Calculated properties

Q: What does r²SCAN+SOC give for electrons in Na3Bi (space group Fm-3m) (remark: The undoped crystal's own electrons and holes change the coefficient by 10 μV/K or more up to 10¹⁸ per cm³ at 300 K, up to 10¹⁸ at 600 K and up to 10¹⁹ at 900 K, and the second set's often at heavier doping and lower temperature too. Those values hang on the gap, and on giving electrons and holes the same relaxation time. r2SCAN can close a real gap. HSE06 gives these bands no gap)?
A: The thermoelectric power at 300 K and a carrier density of 1e+18 cm⁻³ is -78 uV/K and the thermoelectric power at 300 K and a carrier density of 1e+19 cm⁻³ is -46 uV/K.